an individual Si atom on the (10-10) surface of Ru was studied in GGA-PBEsol, where its nearest-neighbour distance to Ru at the saddle point for the most facile hop equals 2.29 angstrom, its height above the topmost atom of the clean surface at the saddle point of the lowest-barrier hop equals 1.43 angstrom, its Bader partial charge at the lowest-barrier hop's transition state equals 0.41 e and its absolute Hirshfeld spin moment of the adatom at the saddle point of the easiest hop equals 0.00 μ_B.